DFT results

[HSE] HfNiGa (P-62m), (10-10) surface plane, 17.6 Å thin film: calculated band gap = 0.00 eV
[PET-MAD-S 1.6 (machine-learned potential)] Ba3NbTi2O9 (P-3m1), neutral Ti vacancy, 30-atom cell, from the pure elements: formation energy = 9.74 eV
[EV93] MgNi2H3 (Cmce), (110) surface plane, 9.9 Å thin film: work function = 3.52 eV
[HISS+SOC] CsZnInP2 (C2/m), (010) surface plane, 8.3 Å thin film (remark: doubtful: it includes the strain energy of another functional's geometry): surface energy = 0.51 J/m²
[SevenNet-0 (machine-learned potential)] Sr4Cu4Sc3AlN4 (I4mm): transverse speed of sound in a polycrystal = 1.817 km/s, elastic Debye temperature = 226.6 K
[r2SCAN+rVV10] Ca2MgRuO6 (C2/m), Li incorporated on the Mg sublattice, substituted fraction x = 1/4: density of states within about 0.4 eV of the Fermi level = 0.296 states/eV per atom, spin polarisation near the Fermi level = 96.49 %, net spin moment of the cell = 7 μB, largest spin moment on one atom = 1.065 μB
[rVV10] ZrSe3 (P21/m), Li substituting for Se (site 2 of 3), 1 in 24 (remark: doubtful): substitution energy = -1.32 eV
[HSE] NaSr4B3N6 (Im-3m), neutral B self-interstitial, 28 atoms per supercell (remark: doubtful): calculated widest gap near the Fermi level = 1.416 eV
[r²SCAN] full-Heusler Co2MnGa, Mo incorporated on the Mn sublattice, substituted fraction x = 1/8: density of states within about 0.4 eV of the Fermi level = 0.634 states/eV per atom, spin polarisation near the Fermi level = 19.18 %, net spin moment of the cell = 32.74 μB, largest spin moment on one atom = 3.129 μB
[BLYP] TaTi2O6 (P42/mnm), (001) surface plane, 4.5 Å thin film: ionization potential = 3.65 eV
[GGA-PBEsol] VRhSb (F-43m), (110) surface plane, 4.2 Å thin film: ionization potential = 4.53 eV
[GGA-PBEsol] In2Ge2O7 (Fd-3m), Mn substituting for Ge, 1 in 8: net spin moment of the cell = 3 μB, largest spin moment on one atom = 2.519 μB
[r2SCAN+D3(BJ)] Cu2ZnI4 (P-42m), neutral Zn monovacancy, pure-element reservoirs, 28-atom supercell (remark: doubtful: it includes the strain energy of another functional's geometry): formation energy = 1.90 eV
[GGA-PBEsol] RhCu7 (Fm-3m): density of states within about 0.4 eV of the Fermi level = 0.500 states/eV per atom
[GGA-PBEsol] Rb2NaVF6 (Fm-3m), neutral Rb monovacancy, pure-element reservoirs, 30-atom supercell: formation energy = 2.44 eV
[HSE] Pt3Al (Pm-3m), Pd substituting for Pt, 1 in 24: substitution energy = 0.17 eV
[r2SCAN+rVV10] In6P2AsSb3 (Pmm2), Pb incorporated on the In sublattice (site 6 of 6), substituted fraction x = 1/12: substitution energy = 1.23 eV
[r²SCAN] CaTlTeI, Br incorporated on the I sublattice in a sheet, substituted fraction x = 1/9: substitution energy = -0.59 eV
[r²SCAN] CdPbTa2O7 (Imma): volume = 13.4 Å³ per atom
[GGA-PBEsol] Ti2TaSi6 (C222), (001) surface plane, 13.1 Å thin film: density of states within about 0.2 eV of the Fermi level = 0.533 states/eV per atom
[r²SCAN] RhWO5 (Pmma): net magnetic moment = 0.10 μB per atom
[HSE] ZrMoN (P4/nmm), (100) surface plane, 4.8 Å thin film: density of states within about 0.2 eV of the Fermi level = 0.744 states/eV per atom
[PET-OMAD-S (machine-learned potential)] HfCuGe2 (P4/nmm), (100) surface plane, 7.5 Å thin film: surface energy = 1.75 J/m²
[GGA-PBEsol] RuAgO4 (P-1), (010) surface plane, 4.8 Å thin film: density of states within about 0.2 eV of the Fermi level = 0.248 states/eV per atom